Calculated properties

Ru(0001) (clean surface), reaction [C4H9S]* + TiCl4 → Cl* + [C4H9S]TiCl3 at a full inhibitor layer of butanethiol (bound by BuSH → C4H9S* + ½ H2; 5.7 per nm²), less one molecule per cell,, 1.57 nm² cell, gas at 10 Pa
functional: transition-state theory on rev-vdW-DF2//r2SCAN+rVV10
remark: not checked against measurements; each molecule is taken to wait as the bound ion; from a constrained structure, not a true saddle; the adsorbed precursor is ionized, so this holds only at about one per cell; the products lie above the transition state; the separated products may be too high; the top may be a constrained point on the way into the layer; with estimated vibrations
log10(r$_{net}$ / s⁻¹) per site at 150 °C, competing reactions neglected: -14.9
log10(r$_{net}$ / s⁻¹) per site at 250 °C, competing reactions neglected: -8.4
log10(r$_{net}$ / s⁻¹) per site at 350 °C, competing reactions neglected: -4.1

hydroxylated monoclinic HfO2(-111), with 2.3 terminal OH and 2.3 bridging OH per nm², reaction O-H* + SiMe3(NMe2) → O-SiMe3* + HNMe2 (SiMe3(NMe2) = (dimethylamino)trimethylsilane), 1.31 nm² cell, gas at 10 Pa
functional: transition-state theory on rev-vdW-DF2//r2SCAN+rVV10
remark: this method missed its lab check on sticking probabilities; the adsorbed and transition states count from slightly different forms of the surface; the reference surface relaxed to a lower form
log10(r$_{net}$ / s⁻¹) per site at 150 °C, competing reactions neglected: -2.4
log10(r$_{net}$ / s⁻¹) per site at 250 °C, competing reactions neglected: -2.6
log10(r$_{net}$ / s⁻¹) per site at 350 °C, competing reactions neglected: -2.6
log10(r$_{net}$ / s⁻¹) per site at 450 °C, competing reactions neglected: -2.7

a-SiO$_{2}$ (4.1 OH/nm²), reaction [C11H19O2]* + Ru(tmm)(CO)3 → [C11H19O2]Ru(tmm)(CO)2* + CO (Ru(tmm)(CO)3 = tricarbonyl(trimethylenemethane)ruthenium) at a full inhibitor layer of 2,2,6,6-tetramethyl-3,5-heptanedione (enol) (bound by Hthd + OH* → C11H19O2* + H2O; 1.4 per nm²), 1.45 nm² cell, gas at 10 Pa
functional: transition-state theory on r2SCAN+rVV10
remark: not checked against measurements; an unconfirmed saddle; one patch of a glass that a learned potential made; the reference layer relaxed to a lower form; the slab has a lower form; with estimated vibrations
log10(r$_{net}$ / s⁻¹) per site at 150 °C, competing reactions neglected: -25.1
log10(r$_{net}$ / s⁻¹) per site at 250 °C, competing reactions neglected: -20.6
log10(r$_{net}$ / s⁻¹) per site at 350 °C, competing reactions neglected: -17.6

adsorbate-free (111) surface of CoSi$_{2}$ whose outermost trilayer is Si-Co-Si, reaction Hf(NMe2)4 → C8H23HfN4* + H* (by C-H scission; Hf(NMe2)4 = tetrakis(dimethylamido)hafnium), 1.10 nm² cell, gas at 10 Pa
functional: transition-state theory on r2SCAN+rVV10
remark: this method missed its lab check on sticking probabilities; assumes that the H is carried off; with estimated vibrations
log10(r$_{net}$ / s⁻¹) per site at 150 °C, competing reactions neglected: -1.2
log10(r$_{net}$ / s⁻¹) per site at 250 °C, competing reactions neglected: 1.6
log10(r$_{net}$ / s⁻¹) per site at 350 °C, competing reactions neglected: 3.3
log10(r$_{net}$ / s⁻¹) per site at 450 °C, competing reactions neglected: 3.9

Mo(110) (clean surface), reaction GaCl3 → GaCl2* + Cl* at a full inhibitor layer of aniline (bound by aniline → C6H6N* + ½ H2; 2.6 per nm²), 1.54 nm² cell, gas at 10 Pa
functional: transition-state theory on optB88-vdW//r2SCAN+rVV10
remark: not checked against measurements; from a constrained structure, not a true saddle; the inhibitors move aside, over an unknown barrier; the product can fall back, so it assumes a further step that takes 1 s; with estimated vibrations
log10(r$_{net}$ / s⁻¹) per site at 150 °C, competing reactions neglected: -2.5
log10(r$_{net}$ / s⁻¹) per site at 250 °C, competing reactions neglected: -2.2
log10(r$_{net}$ / s⁻¹) per site at 350 °C, competing reactions neglected: -3.7

OH-terminated a-MoO$_{3}$ (4.1 OH/nm²) as a model for molybdenum native oxide, reaction MoF6 → MoF5* + F* (with one of the surface's OH pulled off it and onto the Mo, so that the unit has no bond to the surface), 1.46 nm² cell, gas at 10 Pa
functional: transition-state theory on ωB97M-V//r2SCAN+rVV10
remark: r2SCAN+rVV10 missed its lab check on sticking probabilities; a product has no bond to the surface, and might desorb; from a constrained structure, not a true saddle; one patch of a glass that a learned potential made; the product can fall back, so it assumes a further step that takes 1 s; with estimated vibrations
log10(r$_{net}$ / s⁻¹) per site at 150 °C, competing reactions neglected: -5.4
log10(r$_{net}$ / s⁻¹) per site at 250 °C, competing reactions neglected: -6.8
log10(r$_{net}$ / s⁻¹) per site at 350 °C, competing reactions neglected: -7.7
log10(r$_{net}$ / s⁻¹) per site at 450 °C, competing reactions neglected: -8.3

W(110) (clean surface), reaction C5H13O2Si* + H2O → C5H14O3Si + H* at a full inhibitor layer of trimethoxy(propyl)silane (bound by Si(nPr)(OMe)3 → SiC5H13O2* + CH2O* + ½ H2; 2.0 per nm²), 1.48 nm² cell, gas at 10 Pa
functional: transition-state theory on rev-vdW-DF2//r2SCAN+rVV10
remark: r2SCAN+rVV10 missed its lab check on layers' densities and losses; a lower path may exist; other bonds change too; the loss may only thin the layer; the reference surface relaxed to a lower form; with estimated vibrations
log10(r$_{net}$ / s⁻¹) per site at 150 °C, competing reactions neglected: -9.0
log10(r$_{net}$ / s⁻¹) per site at 250 °C, competing reactions neglected: -7.1
log10(r$_{net}$ / s⁻¹) per site at 350 °C, competing reactions neglected: -5.8
log10(r$_{net}$ / s⁻¹) per site at 450 °C, competing reactions neglected: -4.9

Cu(111) (clean surface), reaction MoO2Cl2 → MoO2Cl* + Cl* at a full inhibitor layer of 3-hexyne (bound by hexyne → C6H9* + ½ H2; 2.7 per nm²), less one molecule per cell,, 1.48 nm² cell, gas at 10 Pa
functional: transition-state theory on rev-vdW-DF2//r2SCAN+rVV10
remark: not checked against measurements; from a constrained structure, not a true saddle; the inhibitors move aside, over an unknown barrier; the product can fall back, so it assumes a further step that takes 1 s; with estimated vibrations
log10(r$_{net}$ / s⁻¹) per site at 250 °C, competing reactions neglected: 1.2
log10(r$_{net}$ / s⁻¹) per site at 400 °C, competing reactions neglected: -1.9
log10(r$_{net}$ / s⁻¹) per site at 550 °C, competing reactions neglected: -3.8

amorphous WO$_{3}$ with 4.1 × 10¹⁴ OH/cm² (model of W native oxide), reaction O-H* + MoO2Br2 → O-MoO2Br* + HBr, 1.46 nm² cell, gas at 10 Pa
functional: transition-state theory on r2SCAN+rVV10
remark: this method missed its lab check on sticking probabilities; one patch of a glass that a learned potential made
log10(r$_{net}$ / s⁻¹) per site at 150 °C, competing reactions neglected: 1.0
log10(r$_{net}$ / s⁻¹) per site at 250 °C, competing reactions neglected: 0.5
log10(r$_{net}$ / s⁻¹) per site at 350 °C, competing reactions neglected: 0.3
log10(r$_{net}$ / s⁻¹) per site at 450 °C, competing reactions neglected: 0.1

hydroxylated m-ZrO$_{2}$($\bar{1}$11) surface (4.5 bridging OH/nm²), reaction O-H* + HfCp(OMe)3 → O-Hf(C5H5)(OMe)2* + MeOH (HfCp(OMe)3 = (cyclopentadienyl)trimethoxohafnium), 1.33 nm² cell, gas at 10 Pa
functional: transition-state theory on HSE06-D3(BJ)//r2SCAN+rVV10
remark: r2SCAN+rVV10 missed its lab check on sticking probabilities; a lower path may exist; includes a rearrangement of the surface; with estimated vibrations
log10(r$_{net}$ / s⁻¹) per site at 150 °C, competing reactions neglected: -0.8
log10(r$_{net}$ / s⁻¹) per site at 250 °C, competing reactions neglected: 1.6
log10(r$_{net}$ / s⁻¹) per site at 350 °C, competing reactions neglected: 3.1
log10(r$_{net}$ / s⁻¹) per site at 450 °C, competing reactions neglected: 3.9

a-Al$_{2}$O$_{3}$ (7.2 OH/nm²), reaction MoCl5 → MoCl4* + Cl* at a full inhibitor layer of ethanethiol (bound by EtSH + OH* → C2H5S* + H2O; 4.5 per nm²), 1.11 nm² cell, gas at 10 Pa
functional: transition-state theory on rev-vdW-DF2//r2SCAN+rVV10
remark: not checked against measurements; a surface atom is drawn up, over an unknown barrier; from a constrained structure, not a true saddle; one patch of a glass that a learned potential made; the product can fall back, so it assumes a further step that takes 1 s; the slab has a lower form; with estimated vibrations
log10(r$_{net}$ / s⁻¹) per site at 250 °C, competing reactions neglected: -14.8
log10(r$_{net}$ / s⁻¹) per site at 400 °C, competing reactions neglected: -13.1
log10(r$_{net}$ / s⁻¹) per site at 550 °C, competing reactions neglected: -13.2

non-crystalline Si$_{3}$N$_{4}$ with 4.3 surface NH$_{2}$ and 4.3 surface NH per square nanometer, reaction N-H* + SiPh(OMe)3 → N-SiPh(OMe)2* + MeOH (SiPh(OMe)3 = trimethoxy(phenyl)silane), 1.16 nm² cell, gas at 10 Pa
functional: transition-state theory on rev-vdW-DF2//r2SCAN+rVV10
remark: this method missed its lab check on sticking probabilities; its edge-sharing tetrahedra may be unusually reactive; one patch of a glass that a learned potential made; the adsorbed and transition states count from slightly different forms of the surface; the slab has a lower form
log10(r$_{net}$ / s⁻¹) per site at 150 °C, competing reactions neglected: -8.0
log10(r$_{net}$ / s⁻¹) per site at 250 °C, competing reactions neglected: -7.2
log10(r$_{net}$ / s⁻¹) per site at 350 °C, competing reactions neglected: -6.6
log10(r$_{net}$ / s⁻¹) per site at 450 °C, competing reactions neglected: -6.2

bare TiN(100) surface, reaction Mo(C6H6)2 → C12H11Mo* + H* (by C-H scission, on the surface's metal atoms) at a full inhibitor layer of aniline (bound by aniline → C6H6N* + ½ H2; 4.5 per nm²), 1.78 nm² cell, gas at 10 Pa
functional: transition-state theory on r2SCAN+rVV10
remark: not checked against measurements; a spectator ligand has slipped on or left its metal; a structure isn't fully relaxed; assumes that the H is carried off; other bonds change too; with estimated vibrations
log10(r$_{net}$ / s⁻¹) per site at 150 °C, competing reactions neglected: -41.8
log10(r$_{net}$ / s⁻¹) per site at 250 °C, competing reactions neglected: -33.8
log10(r$_{net}$ / s⁻¹) per site at 350 °C, competing reactions neglected: -28.3

amorphous TiO2 with 4.1 OH per nm², carrying the product of O-H* + MoO2Cl2 → O-MoO2Cl* + HCl, reaction MoO2Cl* + H2 → MoHO2* + HCl, 1.46 nm² cell, gas at 10 Pa
functional: transition-state theory on ωB97M-V//r2SCAN+rVV10
remark: not checked against measurements; one patch of a glass that a learned potential made; the precursor's own reaction is doubtful
log10(r$_{net}$ / s⁻¹) per site at 150 °C, competing reactions neglected: -14.4
log10(r$_{net}$ / s⁻¹) per site at 250 °C, competing reactions neglected: -11.2
log10(r$_{net}$ / s⁻¹) per site at 350 °C, competing reactions neglected: -9.0
log10(r$_{net}$ / s⁻¹) per site at 450 °C, competing reactions neglected: -7.5

native copper oxide modeled as Cu$_{2}$O(100) with 5.6 bridging OH nm⁻², reaction [C4H9S]* + Ru(tmm)(CO)3 → [C4H9S]Ru(tmm)(CO)2* + CO (Ru(tmm)(CO)3 = tricarbonyl(trimethylenemethane)ruthenium) at a full inhibitor layer of butanethiol (bound by BuSH + OH* → C4H9S* + H2O; 5.6 per nm²), less one molecule per cell,, 1.43 nm² cell, gas at 10 Pa
functional: transition-state theory on r2SCAN+rVV10
remark: not checked against measurements; from a constrained structure, not a true saddle; the final products' energy is unknown; with estimated vibrations
log10(r$_{net}$ / s⁻¹) per site at 150 °C, competing reactions neglected: -43.5
log10(r$_{net}$ / s⁻¹) per site at 250 °C, competing reactions neglected: -35.4
log10(r$_{net}$ / s⁻¹) per site at 350 °C, competing reactions neglected: -29.9

Si(100)-(2×1), with one Cl on each dimer atom, reaction HfCl4 → HfCl4 (which only trades Cl with the surface, and is left with no bond to it), 1.18 nm² cell, gas at 10 Pa
functional: transition-state theory on optB88-vdW//r2SCAN+rVV10
remark: r2SCAN+rVV10 missed its lab check on sticking probabilities; a product has no bond to the surface, and might desorb; the product can fall back, so it assumes a further step that takes 1 s
log10(r$_{net}$ / s⁻¹) per site at 150 °C, competing reactions neglected: -8.2
log10(r$_{net}$ / s⁻¹) per site at 250 °C, competing reactions neglected: -8.9
log10(r$_{net}$ / s⁻¹) per site at 350 °C, competing reactions neglected: -9.5
log10(r$_{net}$ / s⁻¹) per site at 450 °C, competing reactions neglected: -9.8